Computed values

Calculations on an interfacial Ge dangling bond (Si₂Ge back-bonds) at SiO₂ on unstrained Si₀.₇₅Ge₀.₂₅(001) (0.9 Å into the Si0.75Ge0.25 from interface 1, total charge 0, reaction: Ge• + H2O → Ge-OH + H) with RPBE (remark: one path at one site in one model; the released atom ends up bonded, not free; not checked against measurements) yield an energy change from the isolated neutral dangling bond and gaseous H₂O to the initial state of 0.63 eV, a transition-state energy relative to the isolated neutral dangling bond and gas-phase H₂O of 1.41 eV and a final-state energy relative to the isolated neutral dangling bond and gas-phase H₂O of 0.82 eV.